At the r2SCAN meta-GGA level, a neutral Al-on-Sb antisite (Al_{Sb}) (site 2 of 2) in Al4PAsSb2 [No. 160] (32-atom supercell) shows a mean radial displacement of the defect's first coordination shell (positive outward) of -0.065 Å and a greatest distance moved by any host atom of 0.116 Å.
At the GGA-PBEsol level, a neutral As-on-Sb antisite (As_{Sb}) (next to 3 Al and 1 Ga) in Ga3Al3As4Sb2 [No. 156] (48-atom supercell) shows a mean radial displacement of the defect's first coordination shell (positive outward) of -0.135 Å and a greatest distance moved by any host atom of 0.151 Å.
At the r2SCAN meta-GGA level, a neutral P vacancy (site 1 of 4) in InAl2P3 [R3] (48-atom cell) shows a mean radial displacement of the defect's first coordination shell (positive outward) of -0.078 Å and a greatest distance moved by any host atom of 0.290 Å.
At the r2SCAN meta-GGA level, a neutral vacant Mn site (Va_{Mn}) (14-fold site) in Mn4C [No. 221] (40-atom supercell) shows a mean radial displacement of the defect's first coordination shell (positive outward) of -0.134 Å and a greatest distance moved by any host atom of 0.152 Å.
According to r2SCAN meta-GGA, a neutral Si-on-Sn antisite (Si_{Sn}) in SnSi5 [No. 36] (36-atom supercell) has a mean radial displacement of the defect's first coordination shell (positive outward) of -0.170 Å and a greatest distance moved by any host atom of 0.219 Å.
At the r2SCAN meta-GGA level, a neutral F vacancy in PdF3 [R-3c] (32-atom cell) shows a mean radial displacement of the defect's first coordination shell (positive outward) of -0.091 Å and a greatest distance moved by any host atom of 0.138 Å.
At the r2SCAN meta-GGA level, a neutral Zr-on-Ti antisite (Zr_{Ti}) in Zr2TiMoC4 [No. 12] (32-atom supercell) shows a mean radial displacement of the defect's first coordination shell (positive outward) of 0.060 Å and a greatest distance moved by any host atom of 0.065 Å.
At the GGA-PBEsol level, a neutral vacant Si site (Va_{Si}) (site 3 of 11) in GeSi15 [No. 25] (32-atom supercell) shows a mean radial displacement of the defect's first coordination shell (positive outward) of -0.225 Å and a greatest distance moved by any host atom of 0.336 Å.
At the r2SCAN meta-GGA level, a neutral Si-on-Sn antisite (site 4 of 5) in Sn5Ge4Si [Cm] (30-atom cell) shows a mean radial displacement of the defect's first coordination shell (positive outward) of -0.171 Å and a greatest distance moved by any host atom of 0.177 Å.
At the r2SCAN meta-GGA level, a neutral Ni-on-Al antisite in RuNiGaAl [Pmmm] (32-atom cell) shows a mean radial displacement of the defect's first coordination shell (positive outward) of 0.000 Å and a greatest distance moved by any host atom of 0.047 Å.
According to r2SCAN meta-GGA, a neutral vacant Ge site (Va_{Ge}) (site 1 of 4) in SnGe4S2Te3 [No. 8] (30-atom supercell) has a mean radial displacement of the defect's first coordination shell (positive outward) of 0.118 Å and a greatest distance moved by any host atom of 0.519 Å.
At the r2SCAN meta-GGA level, a neutral P vacancy (site 1 of 3) in In8P3As4Sb [R3m] (48-atom cell) shows a mean radial displacement of the defect's first coordination shell (positive outward) of -0.172 Å and a greatest distance moved by any host atom of 0.668 Å.
According to GGA-PBEsol, a neutral Te vacancy (3-fold site) in Ag2Te2Se [P-1] (30-atom cell) has a mean radial displacement of the defect's first coordination shell (positive outward) of -0.090 Å and a greatest distance moved by any host atom of 0.482 Å.
At the r2SCAN meta-GGA level, a neutral Au-on-Cu antisite in Au4Cu [I4/mmm] (25-atom cell) shows a mean radial displacement of the defect's first coordination shell (positive outward) of 0.053 Å and a greatest distance moved by any host atom of 0.102 Å.
According to r2SCAN meta-GGA, a neutral vacant Ge site (Va_{Ge}) in SrPt4Ge2 [No. 136] (28-atom supercell) has a mean radial displacement of the defect's first coordination shell (positive outward) of 0.059 Å and a greatest distance moved by any host atom of 0.337 Å.
At the HSE06 hybrid DFT level, a neutral vacant Te site (Va_{Te}) (site 4 of 4) in CdZn4SeTe4 [No. 8] (30-atom supercell) shows a mean radial displacement of the defect's first coordination shell (positive outward) of -0.035 Å and a greatest distance moved by any host atom of 1.271 Å.